Simulation summary

DFT-r2SCAN run on wurtzite ZnS (space group P6₃mc) finished: shallow-donor binding energy in the hydrogenic effective-mass approximation = 41.6 meV, effective Bohr radius of a hydrogenic donor = 20.5 Å, static dielectric constant for point-charge screening = 8.4